| Crystal | Space group | Case | Method | Result |
|---|---|---|---|---|
| Cu4PtTi | No. 216 | Pd_Pt center, 12.5% Pd-doped | DFT-HSE06 | mean density of states in a window of roughly ±0.4 eV centred on E_F 0.321 states/eV per atom |
| L10 VIr | P4/mmm | Ag substituting for Ir, 1 in 16 | vdW-DF-cx | mean density of states in a window of roughly ±0.4 eV centred on E_F 0.994 states/eV per atom |
| HfNbO8Ti2 | No. 25 | F_O center (site 8 of 8), substituted fraction x = 1/16 | DFT-HSE06 | mean density of states in a window of roughly ±0.4 eV centred on E_F 0.133 states/eV per atom |
| ordered Ba0.25Ca0.75Al2 | No. 156 | Hf_Ca center (next to 12 Al, 3 Ba and 1 Ca), substituted fraction x = 1/9 | DFT-HSE06 | mean density of states in a window of roughly ±0.4 eV centred on E_F 0.407 states/eV per atom |
| Ta2MoSi2C5 | P3m1 | - | DFT-HSE06 | mean density of states in a window of roughly ±0.4 eV centred on E_F 0.324 states/eV per atom |
| Ti15In6Bi2As | Fmmm | - | r2SCAN+rVV10 | mean density of states in a window of roughly ±0.4 eV centred on E_F 0.821 states/eV per atom |
| Ga3RhSi2Y3 | No. 157 | Y_i (q = 0) center, 27 atoms/cell | vdW-DF3-opt1 | mean density of states in a window of roughly ±0.4 eV centred on E_F 0.406 states/eV per atom |
| Sr6IrRh | Amm2 | - | mTASK | mean density of states in a window of roughly ±0.4 eV centred on E_F 0.527 states/eV per atom |
| CuAu-type IrNb | - | Ca_Nb center, substituted fraction x = 1/16 | rMS-RPBEl | mean density of states in a window of roughly ±0.4 eV centred on E_F 0.827 states/eV per atom |
| CuIr3 | No. 123 | Cu_Ir (q = 0) center (next to 12 Ir), 32 atoms/cell | r2SCAN+SOC | mean density of states in a window of roughly ±0.4 eV centred on E_F 0.843 states/eV per atom |
| Au2Nb3 | No. 139 | Fe_Au center, substituted fraction x = 1/10 | DFT-HSE06 | mean density of states in a window of roughly ±0.4 eV centred on E_F 0.488 states/eV per atom; spin polarization near the Fermi level -0.31 %; total magnetization of the cell 2.629 μB; maximum atom-resolved spin moment 3.083 μB |
| MoIr3 | P63/mmc | Nb substituting for Mo, 25% Nb | DFT-HSE06 | mean density of states in a window of roughly ±0.4 eV centred on E_F 0.440 states/eV per atom |
| ZrCo6Ge6 | Immm | - | DFT-PBEsol | mean density of states in a window of roughly ±0.4 eV centred on E_F 0.732 states/eV per atom |
| Y5Ge3 | P63/mcm | Al substituting for Ge, 1 in 12 | DFT-PBEsol | mean density of states in a window of roughly ±0.4 eV centred on E_F 0.675 states/eV per atom |
| NbS3Se5W3 | No. 6 | N_S center (site 2 of 3), substituted fraction x = 1/6 | mTASK | mean density of states in a window of roughly ±0.4 eV centred on E_F 0.254 states/eV per atom |
| As2Pt2Sr | No. 14 | - | mBEEF | mean density of states in a window of roughly ±0.4 eV centred on E_F 0.450 states/eV per atom |